r²SCAN+rVV10 run on NaAs2O3Cl [P6mm, #183] finished: average volume per atom = 18.3 A^3/atom
r²SCAN+rVV10 run on ordered TlCdI0.5Cl2.5 [Imm2, #44] finished: average volume per atom = 28.6 A^3/atom
DFT (r2SCAN) run on Ho4Sc2O9 [C2/m, #12] finished: average volume per atom = 12.7 A^3/atom
DFT-PBE run on Dion–Jacobson CsLa2Ti2NbO10 finished: average volume per atom = 15.2 A^3/atom
DFT-PBE run on CoSn(BO3)2 [R-3, #148] finished: average volume per atom = 9.9 A^3/atom
r²SCAN+rVV10 run on Cs2PbHgCl6 [P21/c] finished: average volume per atom = 32.0 A^3/atom
r²SCAN+rVV10 run on AgSbP2 [I-42d, #122] finished: average volume per atom = 23.9 A^3/atom
r²SCAN+rVV10 run on Ac2TcO4 [I4/mmm, #139] finished: average volume per atom = 16.3 A^3/atom
DFT (r2SCAN) run on Na5Li [P-6m2] finished: average volume per atom = 34.9 A^3/atom
DFT (r2SCAN) run on CaPdAl2 [Cmcm, #63] finished: average volume per atom = 20.0 A^3/atom
hybrid DFT (HSE06) run on Na2Cu2PH [Pmmn, #59] finished: average volume per atom = 19.8 A^3/atom
r²SCAN+D4 run on Te2O3F2 [P-1, #2] finished: average volume per atom = 14.4 A^3/atom